Calculated properties

Task: estimate the LAK ΔSCF on r2SCAN geometries result for a Ga atom (with a share of the trapped electrons; neighbours O at 1.89, 1.98 and 2.00 Å; nearest metal Zn at 2.54 Å; 2.34 Å from the defect) at interstitial H (charge -1; as a hydroxyl; nearest metals Zn at 2.3 Å, Ga at 2.3 Å, Ga at 2.4 Å, Ga at 2.7 Å and Ga at 3.0 Å) in amorphous ternary oxide containing gallium and zinc in a mole ratio of 5 to 1 (remark: not checked against measurements; a learned potential made the glass; metals trap two of the electrons; includes a lasting rearrangement of the glass; without the cell's charged background, about 0.2 eV higher per unit of positive charge).
Answer: XPS chemical shift ΔEb of the Ga 2p level relative to its mean in the defect-free film -0.64 eV